| Crystal | Symmetry | System | Theory | Remark | Result |
|---|---|---|---|---|---|
| HfF4(100) with a single HfF4 unit added | - | added Hf atom (originally bonded to 6 F) carrying 4 Cl (the surface has 4 F fewer), 1.52 nm² supercell | r²SCAN+rVV10 | a state may be metastable | atomic charge of Hf from Bader analysis 2.59 e; Σq_Bader over the ligands -2.42 e; outward atomic displacement of Hf 0.50 Å; minimum Hf-surface bond length 2.03 Å; remaining surface coordination of the Hf atom, ligands excluded 2 |
| first saddle point along the Si–O bond-breaking path for Si(OH)2F-OSi(OH)3 (SiO2 cluster model) + F⁻ in water | - | 3 further explicit waters, etchant at 1 mol/L, associative path; at this point: Si-F forms | B3LYP-D4/C-PCM | - | length of the Si–O bond to the leaving group 1.631 Å; imaginary frequency magnitude 168 cm^-1; length of the forming Si–F bond 2.166 Å; ∠(forming bond, bond to LG) 85 ° |
| zinc blende AlN with Ca on 25% of the cation sites and Hf on 25% of the cation sites | - | stress-free, one quasi-random Al24Ca12Hf12N48 cell | r²SCAN+rVV10 | - | effective coordination number (ECN) of N 3.3; mean bond length around N 1.982 Å |
| solid iridium 2,4-pentanedionate (Ir(C5H7O2)3) | - | molecular crystal, sp. gr. P21/c, Z(primitive) = 4, assumed isotypic with the Cr analogue | rev-vdW-DF2 | this method missed its lab check on differences between like compounds; melting and decomposition are ignored; this method overstates metal-organics' vapor pressures, on average over tenfold; this functional's sublimation energies depend on the pseudopotentials | log10 of the vapor pressure in Pa at 25 °C -5.6; log10 of the vapor pressure in Pa at 125 °C 0.5; log10 of the vapor pressure in Pa at 175 °C 2.5; log10 of the vapor pressure in Pa at 225 °C 4.1; subl. temp. (VP = 1 mmHg) 437 K |
| the CsCl-type NiAl(110) / 3.4 C atoms per nm² / CsCl-type NiAl(110) junction | - | listed from the bottom up, close-packed rows parallel | r2SCAN | this method missed its lab check; an idealized interface | lowest work of separation over all cuts 3.19 J m-2 |
| Gd-substituted wurtzite AlN (16.7% cation-site substitution) | - | (0001) growth plane, +1% biaxial strain, disorder represented by a single quasi-random Al40Gd8N48 supercell | r2SCAN | the same calculation in r2SCAN+rVV10 missed its lab check | ε_xx^∞ (x ⊥ c) 4.84; ε_∞,∥ 4.95 |
| gaseous Ru(cod)(C7H5F3) (C7H5F3 has SMILES FC(F)(F)c1ccccc1) | - | from the crystal with space group P212121, 4 formula units per primitive cell | rev-vdW-DF2 | - | electric dipole moment 2.96 D; average Ru-C bond distance 2.207 Å |
| gold | No. 225 | coherent (111) twin boundary, 3% tensile strain normal to the plane, including the work done against the constant normal stress | RPBE on r²SCAN geometries | not checked against measurements | planar fault energy 3.7 mJ/m² |
| reaction CrO2F(g) → CrO2(g) + F(g) | - | - | ωB97M-V//ωB97X-D3(BJ) | not checked against measurements; the double hybrid and the other functionals disagree | dissociation energy at 0 K 4.78 eV |
| hafnon (hafnium silicate) | - | O-site N paired with a H interstitial, charge -1, spin 1/2, about C1 symmetry, nucleus: O with 1 Si at 1.61 Å and 2 Hf at 2.18 to 2.19 Å, 2.19 Å from the atom with the most spin | PBEsol on HSE06 geometries | this charge is never the stable one; not a gapped ground state in this method | isotropic ¹⁷O hyperfine constant A_iso 5.21 MHz; A_dip(¹⁷O) (A∥ = A_iso + 2A_dip) -0.65 MHz; N↑ − N↓ in the atom's Voronoi cell 0.026 electrons |
| hydroxylated monoclinic HfO2(-111), with 2.3 terminal OH and 2.3 bridging OH per nm² | - | etch step *Hf + *OH + HI(g) → *Hf-I + H2O(g) (HI turning OH into H2O), 1.31 nm² cell | ωB97M-V//r²SCAN+rVV10 | not checked against measurements | adsorption energy of the reactant in the initial state, negative when bound -0.58 eV; net reaction energy including product desorption, relative to the separated reactants -0.48 eV; reaction energy ΔE = E(separated products) − E(separated reactants), best site found -0.55 eV; ΔE from separated reactants to adsorbed products, prior to desorption -1.68 eV; energy to desorb the gaseous product 1.20 eV |
| reaction Ru(EtCp)(dmpd)* → Ru(cyclo[C(CH2CH3)CCHCHCH])(dmpd)* + H* on Ru(10-15) | - | dmpd: 2,4-dimethylpentadienyl | harmonic transition-state theory on rev-vdW-DF2 | this method missed its lab check on barriers; the barrier may be far too high, as the path may not begin at the reactant's lowest pose | log10(k_f/s⁻¹) at 200 °C 3.3; log10(k_f/s⁻¹) at 300 °C 5.0; log10(k_f/s⁻¹) at 400 °C 6.1; 300 °C reverse rate constant per site at unit coverages, log10(k/s⁻¹) -9.9; log10 of the probability of reaction per surface impingement from the gas at 300 °C 0.0 |
| single gas-phase pair of neutral Zr and Mo atoms | - | lowest state found, impact parameter b = 0, vs. E_cm | scalar-relativistic Hartree-Fock | not checked against measurements | internuclear separation at closest approach for E = 3 eV 1.966 Å; internuclear separation at closest approach for E = 10 eV 1.629 Å; internuclear separation at closest approach for E = 30 eV 1.389 Å; internuclear separation at closest approach for E = 100 eV 1.134 Å; internuclear separation at closest approach for E = 300 eV 0.909 Å; internuclear separation at closest approach for E = 1000 eV 0.663 Å |
| bare Ag(111) | - | etch step XeF2(g) → F (on 3 Ag) + XeF (on 2 Ag) (XeF2 breaking its Xe-F bond), 1.15 nm² cell | r²SCAN+rVV10 | not checked against measurements; no saddle was found | E_a from the initial state of the path 0.00 eV |
| sapphire (alumina) | - | Al-site Si paired with a H interstitial, charge 0, C1 symmetry, local vibrational mode: the 2nd highest of 3, a bend or wag of H across its bond to Si | PBEsol at r²SCAN's lattice | the structure may be metastable in r2SCAN | harmonic wavenumber ν̃ 1186 cm^-1 |
| free-standing (111) slab of monoclinic (P21/c) ZrO2 with 5 cation layers | - | adsorbate density 2 H2O/49 Å² on each face | PBEsol on r²SCAN+rVV10 geometries | the same calculation in r2SCAN+rVV10 missed its lab check | surface energy σ (mean of both faces, relative to the crystal and free H2O at 0 K) 0.28 J m-2; ΔE_ads per H2O vs. the bare slab (exothermic if negative) -1.543 eV |
| surface decomposition of SiHBr* to SiH* + Br* on the Si termination of Mo3Si(110) | - | - | harmonic transition-state theory on r²SCAN+rVV10//rev-vdW-DF2 | the same calculation in rev-vdW-DF2 missed its lab check on barriers | log10(k_f/s⁻¹) at 200 °C 9.3; log10(k_f/s⁻¹) at 300 °C 10.0; log10(k_f/s⁻¹) at 400 °C 10.5; 300 °C reverse rate constant per site at unit coverages, log10(k/s⁻¹) 9.1 |
| gaseous PtMe2⁻ | - | doublet, anion of: dimethylplatinum | ωB97X-D3(BJ) | - | zero-point energy 1.865 eV |
| yttrium–cerium co-doped tetragonal Hf0.5Zr0.5O2 (P42/nmc), on 12.5% and 6.25% of cation sites respectively, with 3.12% of O sites vacant as compensation | - | fully relaxed, single Hf13Zr13Y4Ce2O62 SQS | HSE06 on r²SCAN+rVV10 geometries | not checked against measurements; the tetragonal cell is distorted, and is tetragonal only on average; nearer to cubic than to tetragonal | theoretical band gap (counting any defect levels) 3.74 eV |
| IGZO | No. 10 | O-site F paired with Zn-site Li, cation-ordered structure, lowest-energy configuration for each charge state | DD-r²SCAN | not checked against measurements | Ω_rel for q = +1 with E_F at the valence-band maximum 1.8 Å3; relaxation volume in charge state +1 with the Fermi level at the conduction band minimum 5.5 Å3 |
| the gas-phase silylation Al(CH3CH(CH3)O)(CH3)2 + SiH4 → Al(SiH3)(CH3)2 + CH3CH(CH3)OH | - | - | ωB97X-D3(BJ) | - | r_Al–Si (new bond in product 1) 2.45 Å; Al-Si Mayer BO (bond formed, product 1) 0.90; Hirshfeld charge of Al in the first product 0.51 e; length of the new hydrogen–oxygen bond in the second reaction product 0.96 Å; Mayer bond order (MBO) of the newly formed H–O bond in the second product 0.98 |
| otherwise H-covered Si(110) | - | band of the antisymmetric deformation of SiH3 bonded to Si (2 modes per cell) at the reacting site after the step SiH4(g) → SiH3* + H* (at two bonded surface atoms (bare Si and bare Si)), 1.3 nm² cell | rev-vdW-DF2 | not checked against measurements; the product may have lower forms | infrared intensity per cell for polarization perpendicular to the surface 3.1 km/mol |
| N/Al(110) with 4.4 N atoms nm⁻² adsorbed on the originally clean surface | - | removal of one surface atom as Al(g), 0.90 nm² supercell | rev-vdW-DF2//r²SCAN+rVV10 | not checked against measurements; a rebuilt layer, which a real surface needn't reach; an upper bound | removal energy at the easiest site found, with any ligands taken from the surface 3.49 eV |
| beta-silicon nitride | - | Si-site Rh, total magnetic moment 1 μB for q = 0 and 2 μB for q = -1 | HISS + one-dimensional multiphonon theory with HSE06 coupling | the carrier changes its orbital on the way; from an extrapolated curve; other routes probably dominate; such values missed their lab check badly, and real capture can be far faster | direct multiphonon-emission cross section for valence-band hole capture at 300 K, q = -1 5e-19 cm² |